DFT results

[r2SCAN+D3(BJ)-ATM] Ba2Pd4SbS7 in P1, far pair (remark: doubtful): net spin moment of the cell = 0.333 μB, largest spin moment on one atom = 0.090 μB
[r2SCAN+D3(BJ)-ATM] Al4ZrTiO10 in Amm2, neutral aluminum vacancy defect (site 1 of 2), simulation box of 48 atoms: net spin moment of the cell = 3 μB, largest spin moment on one atom = 0.724 μB